HSE06 hybrid DFT run on triclinic SrSe4Br6 (P-1, triclinic) finished: calculated direct gap Eg^dir = 2.48 eV, calculated E_gap with SO coupling = 2.37 eV
r2SCAN meta-GGA run on FeNiIr4Ga2 (P4/mmm) finished: average Bader volume of Fe = 9.1 Å3, average Bader volume of Ni = 9.6 Å3, average Bader volume of Ir = 17.4 Å3, average Bader volume of Ga = 9.7 Å3
r2SCAN+rVV10 run on orthorhombic NaEu2Se3 (Immm, orthorhombic) finished: plasma frequency = 1.00 eV, √⟨v_F²⟩ = 0.91 ×10⁵ m/s, ρλ = 53.7 ×10⁻¹⁶ Ω m², smallest principal plasma frequency = 0.74 eV, maximum plasma frequency = 1.16 eV, ρλ along the most favorable axis = 41.6 ×10⁻¹⁶ Ω m²
r2SCAN meta-GGA run on orthorhombic CoPd2Pt5 (Fmmm, orthorhombic) finished: density of states at the Fermi level with spin-orbit coupling = 1.04 per eV per atom
r2SCAN+rVV10 run on monoclinic K3Tl2PaSe6 (C2/m, monoclinic) finished: color coordinate L* = 56, color coordinate a* = -1, colour coordinate b* = 1, C*ab = 1
r2SCAN meta-GGA run on tetragonal La2CrPdAs2O2 (P-4m2, tetragonal) finished: n(La 5d) per atom summed over filled states = 1.4, centroid of the occupied La 5d PDOS (EF = 0) = -4.27 eV, n(La 4f) per atom summed over filled states = 0.2, centroid of the occupied La 4f PDOS (EF = 0) = -3.37 eV, n(Cr 3d) per atom summed over filled states = 5.0, centroid of the occupied Cr 3d PDOS (EF = 0) = -2.20 eV
r2SCAN meta-GGA run on tetragonal Sc2MoMn (P4mm, tetragonal) finished: density of states at the Fermi level = 0.97 per eV per atom
r2SCAN+rVV10 run on orthorhombic NaLiHgBr4 (Imma, orthorhombic) finished: effective hole mass parallel to a = 0.99 m0, hole effective mass along c = 2.2 m0, mh* along b = 4.8 m0
r2SCAN+rVV10 run on orthorhombic Cu2SnTe3 (Fdd2, orthorhombic) finished: atomic volume = 28 Å^3/atom
r2SCAN meta-GGA run on In16Sn12Bi (Cm) finished: average Bader volume of In = 27.3 Å3, average Bader volume of Sn = 30.1 Å3, average Bader volume of Bi = 34.5 Å3
r2SCAN+rVV10 run on monoclinic AgPuBr6 (C2/m, monoclinic) finished: formation enthalpy = -1.1 eV per atom
r2SCAN+U run on triclinic CoTa3(PO4)6 (P1, triclinic) finished: Co local moment = 3.14 μB